{"formula": "rhombohedral Hf4Nb2Fe7", "sg": "R-3m", "xc": "DFT-r2SCAN", "shear modulus G [GPa]": 82, "elastic modulus [GPa]": 208}
{"formula": "tetragonal KMn4IrAs2", "sg": "P4/mmm", "xc": "DFT-r2SCAN", "shear modulus G [GPa]": 20, "elastic modulus [GPa]": 52}
{"formula": "triclinic CuMgFeRuO6", "sg": "P1", "xc": "DFT-r2SCAN", "shear modulus G [GPa]": 68, "elastic modulus [GPa]": 179}
{"formula": "orthorhombic VCrCo2Si2", "sg": "Pmn21", "xc": "DFT-r2SCAN", "shear modulus G [GPa]": 115, "elastic modulus [GPa]": 278}